Simulation summary

Q: What does GGA-PBEsol give for Sc3AlB4 [Pmmm]?
A: The bulk modulus B0 is 149 GPa.

Q: What does r²SCAN+U give for FeUO4 [Pca21]?
A: The bulk modulus B0 is 128 GPa.